Computed values

orthorhombic sodium tantalate (Pnma), (010) face by r2SCAN (remark: may be polar) -> surface energy γ 1.79 J/m2
Al2Ge2Te5 (P-3m1), (0001) face by r2SCAN+D4 -> surface energy γ 0.09 J/m2
PbLa7GaAl7O24 (P1), (-111) face by r2SCAN (remark: may be polar) -> surface energy γ 1.57 J/m2
orthorhombic neodymium orthoborate, (011) face by r2SCAN -> surface energy γ 0.92 J/m2
La6(OH)As5F (P2/m), (001) face by r2SCAN+D4 -> surface energy γ 0.12 J/m2
Lu3CuSiSe7 (P63), (0001) face by r2SCAN (remark: may be polar) -> surface energy γ 0.69 J/m2
InAlTe2 (P63mc), (10-13) face by r2SCAN (remark: may be polar) -> surface energy γ 0.43 J/m2
BaBe3O4 (P-62c), (10-10) face by r2SCAN -> surface energy γ 1.19 J/m2